Computed values

formula & space group & system & method & remark & result \\
\hline
CdSe & P6₃mc, No. 186 & substitutional As solute on the Se site at the (0001) deformation fault (I2), charge -1 & r2SCAN (VASP) & not checked against measurements; uncertain by about 0.01 eV from the potential step across the fault & segregation energy (on the site nearest the fault plane, negative if bound, from the side of the polar fault on which the guest's energy is lower) 0.012 eV; segregation energy (on the lowest site near the fault, negative if bound, from the side of the polar fault on which the guest's energy is lower) -0.004 eV \\
indium incorporated at one Al lattice site 2.9 Å beneath the NiAl(100) surface (Al-terminated) & - & - & rev-vdW-DF2 & this method missed its lab check on pure metals & segregation energy (from the like site 5.7 Å deep, negative if this site is favored) -0.19 eV \\